We ran r2SCAN+rVV10 on the reaction SiH4(g) + Cl* → H* + SiH3Cl(g) (exchange with a surface group; the two bonds swap partners) at a surface Si atom on Cl-covered Si(110) (1.25 nm² cell) (remark: not checked against measurements; includes the strain of a crowded layer) and found that its adsorption energy prior to reaction, negative for binding is -0.16 eV, its ΔE_rxn from the separated reactants to the separated products is -0.46 eV, its E(adsorbed products) − E(separated reactants), before desorption is -0.70 eV and its desorption energy of the gas-phase product is 0.24 eV.